First-principles data

Task: estimate the r2SCAN meta-GGA result for substitutional Pb on the In site (PbIn) in Cu9In2Ti (space group R-3m, rhombohedral) (1 in 8).
Answer: electronic density of states near the Fermi level (within about 0.4 eV) 0.491 states/eV per atom

Task: estimate the r2SCAN+rVV10 result for neutral interstitial Mo (Mo_i) in Mo2Se8TaW (space group Cm, monoclinic) (24-atom cell, from the pure elements) (remark: doubtful: the cells may differ in a second way, such as a distortion that only some of them made, so their differences needn't come from the stated change).
Answer: formation energy E_f 1.53 eV

Q: What does AM05 give for PbSiO3 (space group Pm-3m)?
A: The Voigt–Reuss–Hill shear modulus is 135.9 GPa, the E_Hill is 339.1 GPa, the single-crystal elastic constant C11 is 315.7 GPa, the single-crystal elastic constant C12 is 178.3 GPa, the single-crystal elastic constant C44 is 214.1 GPa and the Poisson's ratio (Hill) is 0.248.
When PbSiO3 (amorphous) is measured, the Young's modulus is 44.08 GPa.

Task: estimate the DFT (PBEsol) result for Cs5CuSb2 (space group R-3m, rhombohedral).
Answer: hole eff. mass (directional harmonic avg.) 0.760 m0, Voigt–Reuss–Hill shear modulus 5.05 GPa, E_Hill 13.58 GPa, single-crystal elastic constant C11 26.46 GPa and single-crystal elastic constant C12 11.55 GPa